Simulation summary

- Hf diffusion along the Σ7 (21-30)[0001] symmetric tilt grain boundary in hcp Ru: r2SCAN (remark: this method missed its lab check) migration barrier of the pair of substitutional Hf and a vacancy on Ru sites (along [4-510]) 3.77 eV, migration barrier of the Hf interstitial or interstitialcy (along [4-510]) 4.63 eV